We ran rev-vdW-DF2 on the band of the symmetric Si-H stretch of SiH3 bonded to Si (one mode per cell) at the reacting site after the step SiH3CH3(g) → SiH3* + CH3* (at the two atoms of one dimer (bare Si and bare Si)) on H/Si(001)-(2×1) (fully covered apart from the reacting sites) (2.4 nm² cell) (remark: not checked against measurements; the product may have lower forms) and found that its IR intensity per cell from the dynamic dipole normal to the surface is 28 km/mol. We ran rev-vdW-DF2 on the band of the symmetric Hf-N stretch of NH2 bonded to Hf (one mode per cell) at the reacting site after the step N-Hf(NH2)(NEtMe)2* + NH3 → N-Hf(NH2)2(NEtMe)* + HNEtMe (earlier: Hf(NEtMe)4 binds at N-H and loses NEtMe as HNEtMe, then NH3 replaces the grafted group's NEtMe with NH2, releasing HNEtMe) on β-Si₃N₄(0001) with surface densities of 6.0 nm⁻² for NH₂ and 6.0 nm⁻² for NH (1.5 nm² cell) (remark: not checked against measurements; the product may have lower forms; less sure, as it couples to atoms that were held) and found that its IR intensity per cell from the dynamic dipole normal to the surface is 11 km/mol.